Formula, Symmetry, Theory, Result
Sc3Rh4Sb, R-3m, r²SCAN, absorption of a small sphere in water (400 to 700 nm) 14 μm²/μm³; absorption of a small sphere in water (700 to 1350 nm) 6.6 μm²/μm³
Li8ThSe6, R-3, r²SCAN, elastic constant (C11) 62.7 GPa; elastic constant (C12) 24.6 GPa; elastic constant (C13) 20.7 GPa; elastic constant (C33) 77.4 GPa; elastic constant (C44) 25.4 GPa; elastic constant (C14) 1.0 GPa
PdGe2, Cmce, r²SCAN, colour CIELAB (L*) 82; colour CIELAB (a*) 0.00; colour CIELAB (b*) -2; colour CIELAB (C*) 2
C14H16CdN10O8, P-1, r2SCAN+rVV10, hole mass (at 16° from a) 1.0 m_e; hole mass (at 7° from [1−1−1]) 4.2 m_e; hole mass (at 30° from the normal to the ac plane) 31 m_e
Sc5AuGa2, I4/mcm, r²SCAN, unscreened plasma energy of free electrons 1.67 eV; least unscreened plasma energy over polarisations 1.24 eV; lowest plasmon 13.70 eV; plasmonic quality −ε1/ε2 at 633 nm 0.43; sunlight absorbed by an opaque piece 44 %; daylight through a 10 nm film 42 %
KBS2, R-3c, HSE06, calculated least direct gap 3.76 eV; calculated band gap with spin-orbit coupling 3.76 eV
Ba4SeSI2, P2/m, HSE06, calculated band gap with spin-orbit coupling 0.00 eV
TiVCu4In2, P4/mmm, r²SCAN, largest spin moment within a sphere 2.37 μB
Na2MoF6, P42/mnm, r2SCAN+U, magnetisation 0.18 T
Zn3MnCr8Se16, R3m, r²SCAN, site moments (Mn) 4.20 μB
Sc5CoAu4, P4/mmm, r²SCAN, energy of formation -0.75 eV/atom
Gd3Y13O24, P1, r²SCAN, gap slope with pressure 18.3 meV/GPa; calculated gap slope with log volume -2.71 eV; calculated least direct gap slope with log volume -3.07 eV; log moment slope with log volume 0.02; hydrostatic bulk modulus 147 GPa